compound, space group, case, functional, remark, result
Hg2As3I, "C2/c, #15", -, PBEsol, doubtful, directional harmonic mean hole mass ⟨1/m_h*⟩⁻¹ 0.705 m0
Mg4InSb, "R-3m, #166", "(11-20) face, 7.1 Å thick film", PBEsol, -, surface energy γ 0.6 J/m²
SnSi7C8, Pm, "neutral C interstitial, 32-atom cell, from the pure elements", PBE+D3, doubtful: it includes the strain energy of another functional's geometry, defect formation enthalpy ΔH_f 4.9 eV
Ba, Im-3m, "La substituting for Ba, 1 in 32", optB88-vdW, doubtful: it includes the strain energy of another functional's geometry, ΔE_sub 0.3 eV
Cd4Se3Te, "Amm2, #38", -, PBE, -, average volume per atom 31 A^3/atom
brucite MgH2O2, "P-3m1, #164", "nanosheet, 2-layer slab", PBEsol+D3, -, energy of cleavage 1.1 J/m²
CrAu4, "I4/m, #87", "(110) face, 13.9 Å thick film", RPBE, doubtful: it includes the strain energy of another functional's geometry, surface energy γ 1.1 J/m²
copper(II) sulphide (CuS), "Cmcm, #63", "(001) face, 13.2 Å thick film", LDA, -, average nearest-neighbor distance 2.167 Å; vertical distance between the film's topmost and bottommost nuclei 10.55 Å; shortest interatomic distance d_min 2.127 Å